[GGA-PBEsol] covellite CuS [P6₃/mmc], N(S) (4-fold site), 5.56% N: density of states within about 0.4 eV of the Fermi level = 0.329 states/eV per atom
[PBEsol+D3] Au₂S [Pn3̄m], Au(S)⁰, 24-atom cell (remark: doubtful: the k-mesh, or the interpolation on it, may be too coarse): net spin moment of the cell = 1 μB, largest spin moment on one atom = 0.206 μB
[GGA-PBE] Be2Zn2Se3Te [Pmm2]: elastic Debye temperature = 315.2 K
[GGA-PBE] (010) ScNbSi₄ surface [Amm2], 3.6 Å film: density of states within about 0.2 eV of the Fermi level = 0.545 states/eV per atom
[GGA-PBEsol] (010) HfGeO₄ surface [Cmmm], 10.0 Å film (remark: doubtful: it includes the strain energy of another functional's geometry): surface energy = 1.37 J/m2
[r2SCAN+D4] rocksalt InN, V(N)⁰, 32-atom cell: density of states within about 0.4 eV of the Fermi level = 0.101 states/eV per atom
[GGA-PBEsol] BaPbTiSnO₆ [Pm]: formation energy = -2.29 eV/atom
[GGA-PBE] Ag2AlGaTe4 [I-4]: hole mass (harmonic mean over directions) = 0.160 m_e, shear modulus (Hill average) = 16.75 GPa, Young's modulus (Hill average) = 44.29 GPa, highest zone-centre vibration of the computed cell = 285.8 cm⁻¹, energy of mixing from AgAlTe2 and AgGaTe2 in the I-42d structure = 0.803 meV/atom
[PET-OMAD-S (machine-learned potential)] GePb3C3Sn [Cm]: shear modulus (Hill average) = 41.60 GPa, Young's modulus (Hill average) = 106.2 GPa, highest zone-centre vibration of the computed cell = 546.1 cm⁻¹
[r2SCAN+D3(BJ)] α-PtO2 [P-3m1], sheet, 4 layers: electron affinity = 5.57 eV
[GGA-PBE] GaSn [I4̄m2], Zn(Sn), 1 in 16: density of states within about 0.4 eV of the Fermi level = 0.547 states/eV per atom
[PET-OMAD-S (machine-learned potential)] PbSnSTe [R3m]: volume = 28.3 Å³/atom
[r²SCAN] TaSe₂, P(Se) in a sheet, 1 in 24 (remark: doubtful: it includes the strain energy of another functional's geometry): substitution energy = 1.40 eV
[PW91] (010) TiPdSi₂ surface [P2₁/m], 7.0 Å film: density of states within about 0.2 eV of the Fermi level = 0.607 states/eV per atom
[vdW-DF-cx] (110) L10 NiPt surface [P4/mmm], 9.5 Å film: magnetic moment = 0.55 μB/atom
[DFT-LDA] Hf3ZrTi2N6 [P2/m], neutral C interstitial, 24-atom cell: density of states within about 0.4 eV of the Fermi level = 0.316 states/eV per atom